UBiTe in P4/nmm, neutral V_Te, 24-atom cell; GGA-PBEsol; density of electronic states g(E) within roughly 0.4 eV on either side of the Fermi level 2.377 states/eV per atom; spin polarization near E_F 85.72 %; total magnetic moment per cell 22.79 μ_B; largest single-site spin moment (m_max) 2.535 μ_B
YPtGa4 in Cmcm; GGA-PBEsol; density of electronic states g(E) within roughly 0.4 eV on either side of the Fermi level 0.278 states/eV per atom; Voigt–Reuss–Hill shear modulus 42.49 GPa; VRH Young's modulus 112.0 GPa; ν_H 0.317; isotropic aggregate V_P 4.261 km/s; shear sound speed (polycrystalline) 2.204 km/s
BiSb2GaTe6 in Cm, ultrathin sheet, 2 layers; HSE06+D3; E_vac − E_CBM 4.29 eV
ScHfAu4 in C2/m, (010)-oriented surface, 7.0 Å film; HSE; theoretical bandgap energy 0.00 eV
TiCrCo2 in P4/mmm, neutral Ti_Co, 32-atom cell; GGA-PBEsol (remark: doubtful); density of electronic states g(E) within roughly 0.4 eV on either side of the Fermi level 0.841 states/eV per atom; spin polarization near E_F 37.27 %; total magnetic moment per cell 27.35 μ_B; largest single-site spin moment (m_max) 2.086 μ_B
Fe13Co3 in P4/mmm, neutral V_Co (site 3 of 3), 32-atom cell; r²SCAN; average outward breathing displacement of the defect's nearest neighbours -0.086 Å; displacement d_max of the most displaced host atom 0.087 Å
Ag3Cu4 in I4/mmm; GGA-PBEsol (remark: without LO-TO splitting); highest-frequency Γ mode without LO–TO splitting 237 cm-1
Hf4SSe6Te in Cm; HSE06+D3(BJ); theoretical maximum gap around the Fermi energy 0.755 eV; theoretical E_LUMO − E_HOMO 0.755 eV
AgSn2InTe4 in P2/m, neutral Ag_i, 32-atom cell; HISS; density of electronic states g(E) within roughly 0.4 eV on either side of the Fermi level 0.286 states/eV per atom
ordered Bi2Te2Se0.5S0.5 in P2/m; rev-vdW-DF2; formation energy from the elements -0.31 eV per atom
MnPd7 in Fm-3m, neutral H_i, 32-atom cell; GGA-PBEsol (remark: not the ground state); density of electronic states g(E) within roughly 0.4 eV on either side of the Fermi level 1.183 states/eV per atom; spin polarization near E_F -1.63 %; total magnetic moment per cell 23.81 μ_B; largest single-site spin moment (m_max) 4.081 μ_B
ordered LaAs0.5Sb0.5 in P4/mmm, (110)-oriented surface, 9.4 Å film; HSE; WF 3.90 eV